Simulation summary

An O atom (bonded to 2 In and 2 Zn; 1.56 Å from the defect) at an O vacancy (charge +2; the missing O was bonded to 2 In and 2 Zn; nearest metals Zn at 2.1 Å, Zn at 2.3 Å, In at 2.4 Å, In at 2.4 Å and Zn at 2.8 Å) in amorphous ternary oxide containing indium and zinc in a mole ratio of 1 to 2 was studied in HSE06 on r²SCAN geometries (remark: such values missed their lab check; a learned potential made the glass; includes a lasting rearrangement of the glass), where its quadrupole coupling C_Q of ¹⁷O equals 1.71 MHz. An O atom (bonded to 3 In and 1 Zn; 2.74 Å from the defect) at an O vacancy holding one H (charge -1; as H on metal; the missing O was bonded to 3 In; nearest metals In at 1.8 Å, In at 2.1 Å, In at 2.7 Å, In at 3.5 Å and In at 3.6 Å) in amorphous ternary oxide containing indium and zinc in a mole ratio of 2 to 1 was studied in r²SCAN (remark: such values missed their lab check; a learned potential made the glass; it may ionize in a larger cell; metals trap two of the electrons, and in HSE06 such forms are almost never as stable as charge +1), where its quadrupole coupling C_Q of ¹⁷O equals 3.21 MHz and its field-gradient asymmetry η equals 0.45. Within LAK on r²SCAN geometries, an O atom (bonded to 2 Ga and 1 Zn; 3.44 Å from the defect) at interstitial H (charge +1; as a hydroxyl; nearest metals Ga at 2.3 Å, Ga at 2.6 Å, Ga at 2.7 Å, Ga at 3.1 Å and Ga at 3.3 Å) in amorphous ternary oxide containing gallium and zinc in a mole ratio of 2 to 1 (remark: such values missed their lab check; a learned potential made the glass; includes a lasting rearrangement of the glass) is found to have a quadrupole coupling C_Q of ¹⁷O of 6.24 MHz. An O atom (bonded to 1 In and 2 Ga at 1.83 to 2.10 Å) in amorphous oxide with a metal composition of In:Ga:Zn = 2:3:1 (defect-free quenched configuration #3) was studied in r²SCAN with semicore states (remark: such values missed their lab check; a learned potential made the glass), where its quadrupole coupling C_Q of ¹⁷O equals 4.80 MHz. An O atom (bonded to 3 In and 1 Ga; 3.25 Å from the defect) at an O vacancy (charge 0; the missing O was bonded to 2 In and 2 Ga; nearest metals Ga at 1.3 Å, In at 1.9 Å, In at 2.2 Å, Ga at 2.6 Å and Ga at 3.6 Å) in amorphous ternary oxide containing indium and gallium in a mole ratio of 1 to 1 was studied in LAK on r²SCAN geometries (remark: such values missed their lab check; a learned potential made the glass; the sign means little, as η is near 1), where its quadrupole coupling C_Q of ¹⁷O equals -2.31 MHz. Within HSE06 on r²SCAN geometries, an O atom (bonded to 1 In, 1 Ga and 1 Zn; 3.05 Å from the defect) at an O vacancy with one H 2.9 Å away (charge -1; as H on metal; the missing O was bonded to 1 Ga and 3 Zn; the metals nearest to the vacant site are Zn at 1.7 Å, Ga at 1.7 Å, Zn at 1.7 Å, Zn at 2.6 Å and Zn at 2.9 Å) in amorphous oxide with a metal composition of In:Ga:Zn = 1:3:6 (remark: such values missed their lab check; a learned potential made the glass; metals trap two of the electrons, and in HSE06 such forms are almost never as stable as charge +1) is found to have a quadrupole coupling C_Q of ¹⁷O of 5.89 MHz. An O atom (bonded to 1 In, 1 Ga and 1 Zn; 2.94 Å from the defect) at interstitial H (charge -1; as H on metal; nearest metals Zn at 1.7 Å, In at 1.8 Å, Ga at 2.8 Å, Ga at 2.9 Å and Ga at 3.4 Å) in amorphous oxide with a metal composition of In:Ga:Zn = 1:4:1 was studied in r²SCAN (remark: such values missed their lab check; a learned potential made the glass; usually not the lowest form at this charge), where its quadrupole coupling C_Q of ¹⁷O equals 5.87 MHz and its field-gradient asymmetry η equals 0.61. An O atom (bonded to 4 Zn at 1.93 to 2.03 Å) in amorphous ternary oxide containing gallium and zinc in a mole ratio of 1 to 5 (defect-free quenched configuration #4) was studied in r²SCAN with semicore states (remark: such values missed their lab check; a learned potential made the glass; the sign means little, as η is near 1), where its quadrupole coupling C_Q of ¹⁷O equals 1.83 MHz. An O atom (bonded to 2 In and 2 Ga; to 2 In and 1 Ga without the defect; 2.79 Å from the defect) at an O vacancy holding one H (charge -1; as H on metal; the missing O was bonded to 1 In and 2 Ga; nearest metals Ga at 1.7 Å, Ga at 1.9 Å, In at 2.2 Å, In at 3.2 Å and Ga at 3.5 Å) in amorphous ternary oxide containing indium and gallium in a mole ratio of 1 to 2 was studied in r²SCAN (remark: such values missed their lab check; a learned potential made the glass; the structure isn't a minimum in HSE06; metals trap two of the electrons, and in HSE06 such forms are almost never as stable as charge +1), where its quadrupole coupling C_Q of ¹⁷O equals 2.85 MHz and its field-gradient asymmetry η equals 0.46. An O atom (bonded to 1 In and 2 Zn; 3.42 Å from the defect) at interstitial H (charge +1; as a hydroxyl; nearest metals Zn at 2.4 Å, Zn at 2.5 Å, Zn at 2.5 Å, Zn at 2.7 Å and In at 3.2 Å) in amorphous In-Ga-Zn oxide (In:Ga:Zn = 1:1:4) was studied in LAK on r²SCAN geometries (remark: such values missed their lab check; a learned potential made the glass), where its quadrupole coupling C_Q of ¹⁷O equals 4.75 MHz. Within r²SCAN with semicore states, an O atom (bonded to 4 Zn at 1.92 to 2.18 Å) in amorphous ternary oxide containing indium and zinc in a mole ratio of 1 to 5 (defect-free quenched configuration #5) (remark: such values missed their lab check; a learned potential made the glass) is found to have a quadrupole coupling C_Q of ¹⁷O of 5.07 MHz. An O atom (bonded to 2 In and 1 Ga at 1.89 to 2.19 Å) in amorphous ternary oxide containing indium and gallium in a mole ratio of 3 to 1 (defect-free quenched configuration #8) was studied in LAK on r²SCAN geometries (remark: such values missed their lab check; a learned potential made the glass), where its quadrupole coupling C_Q of ¹⁷O equals 3.10 MHz.